* W2Mo3Se10 [Cm]: HSE06+D3(BJ) calculated band-gap energy 1.44 eV [measured: Mo0.6W0.4Se2 (alloy, P63/mmc): smallest direct gap 1.55 eV (single crystal, 300 K, A exciton transition energy, exciton binding not added, piezoreflectance)]
* Co4PdNi [#156], (11-20) surface, 5.1-Å-thick slab: HSE calculated band-gap energy 0.00 eV
* MgAc2O4 [I4/mmm], (100) surface, 9.8 Å film: HSE calculated band-gap energy 3.10 eV
* In5Ga3Te2Se6 [Cm], sheet, 2 layers: r²SCAN+D3(BJ) calculated band-gap energy 1.51 eV
* Y4ScSe4 [#87], (110) surface, 18.5-Å-thick slab: HSE calculated band-gap energy 0.00 eV
* MoAl4 [I4/m], (100) surface, 6.5 Å film: HSE calculated band-gap energy 0.00 eV
* NbRhAu [#107], (110) surface, 7.1-Å-thick slab: GGA-PBEsol calculated band-gap energy 0.00 eV
* Sr2SnSb2 [#127], (100) surface, 12.3-Å-thick slab: HSE calculated band-gap energy 0.00 eV
* ordered GaTe0.375Se0.625 [#8], 2D slab, 1 ML: PBEsol+D3 calculated band-gap energy 1.45 eV
* Ti3MoWRh [I4/mmm]: r²SCAN calculated band-gap energy 0.00 eV
* LaAu2GaSi [P4/nmm], (100) surface, 10.8 Å film: WC calculated band-gap energy 0.00 eV
* IrGa2O6 [#58]: r²SCAN calculated band-gap energy 0.00 eV
* MgIr2O6 [#136], (001) surface, 9.3-Å-thick slab: r²SCAN calculated band-gap energy 0.00 eV
* Ba2MgAu, (110) film, about 8 Å thick (on the ordered crystal's own axes), with Ag for the outermost Au: HSE03 calculated band-gap energy 0.00 eV
* CsMnInCl6 [P312], (11-20) surface, 13.1 Å film: r²SCAN calculated band-gap energy 2.72 eV
* Ru3GeSi2 [#123], (110) surface, 6.2-Å-thick slab: HSE calculated band-gap energy 0.00 eV